Computed values

hexagonal BN, substitutional Mg impurity at the B site next to a B vacancy, at the measured lattice, charge -2, atom: B with 4 N at 1.54 to 1.63 Å, 1.6 Å from the defect by PBEsol ΔSCF on r2SCAN geometries (remark: such values missed their lab check, which had only other elements) -> EB(B 1s) − EB(B 1s, perfect crystal) -1.48 eV